DFT results

P-4m2 Si3Ge with 7.5×10²⁰ Mn atoms/cm³ occupying 2.08% of the Si positions, ordered alloy host, neutral dopants in a periodic supercell, site with 2 Si and 2 Ge neighbors, lattice fixed at undoped r2SCAN values, C_2v site, without spin-orbit coupling; HSE06 on r2SCAN geometries (remark: not checked against measurements; another form is close in energy, and other methods may prefer it; a negative gap means that bands overlap; its carriers are neither clearly free nor bound); computed gap between the doped cell's filled and empty bands (at the sampled k-points): -0.153 eV
monoclinic β-Ga2O3 (C2/m) with 1.67% of the Ga atoms replaced by La (6.3×10²⁰ cm⁻³), neutral dopant in a periodic supercell, site coordinated by 6 O, undoped r2SCAN lattice parameters, without SOC; TASK on r2SCAN geometries (remark: not checked against measurements; other states lie between the host-like edges); computed gap between the doped cell's filled and empty bands (at the sampled k-points): 3.984 eV
MgZnO2, Pmc2₁ phase, with 12.5% of Mg replaced by Mo (2.6 × 10^21 cm^-3), ordered alloy, periodic array of neutral dopants, at the undoped r2SCAN lattice, site symmetry 1, no spin-orbit coupling; HSE06 on r2SCAN geometries (remark: not checked against measurements; the host is distorted throughout the cell; another form is close in energy, and other methods may prefer it); computed gap between the doped cell's filled and empty bands (at the sampled k-points): 1.604 eV